Computed values

Calculations on LiNbO2 in R3m with HSE yield a calculated band gap of 2.46 eV.